crystal & symmetry & case & method & result \\
\hline
CuGeF6 & P-1 & - & PBEsol+SOC & max. atomic spin moment m$_{s}$ 0.744 μ_B; maximum absolute local orbital moment 0.099 μ_B \\
Ba$_{2}$CuNiO$_{4}$ & #12 & -3% (001) biaxial strain, out-of-plane dimension fixed & SCAN0 & max. atomic spin moment m$_{s}$ 0.674 μ_B \\
Ag2MnSiS3Se & Cm & - & LAK & max. atomic spin moment m$_{s}$ 4.420 μ_B \\